Simulation summary

| Compound | System | Method | Remark | Result |
|---|---|---|---|---|
| adsorbate-free Si(001)-(2x1) | band of the scissor of BH2 bonded to Si (one mode per cell) at the reacting site after the step BH3(g) → BH2* + H* (at the two atoms of one dimer (bare Si and bare Si)), in-plane cell area of 2.4 nm² | rev-vdW-DF2 | not checked against measurements; the product may have lower forms | IR intensity per cell with the field normal to the surface 13 km/mol |
| α-cristobalite SiO2(101) with 4.9 single silanols per nm² | band of the O-H stretch of hydrogen-bonded OH bonded to Si (the lower in wavenumber of 2 such; one mode per cell) at the reacting site after the step O-H* + HfCp(NMe2)3 → O-Hf(C5H5)(NMe2)2* + HNMe2, 1.6 nm² cell | DFT (PBEsol) | not checked against measurements; the product may have lower forms; rough, from few k-points | IR band intensity per simulation cell (sum over both field directions parallel to the surface) 1600 km/mol |